DFT results

According to r²SCAN-D4//ωB97X-D3(BJ), the gas-phase ligand exchange between Hf(N(CH<sub>3</sub>)<sub>2</sub>)4 and SiH<sub>2</sub>I<sub>2</sub> giving Hf(N(CH<sub>3</sub>)<sub>2</sub>)3I and SiH<sub>2</sub>IN(CH<sub>3</sub>)<sub>2</sub> (remark: not checked against measurements) has a molar reaction enthalpy Δ<sub>r</sub>H at T = 298 K of -106.3 kJ/mol.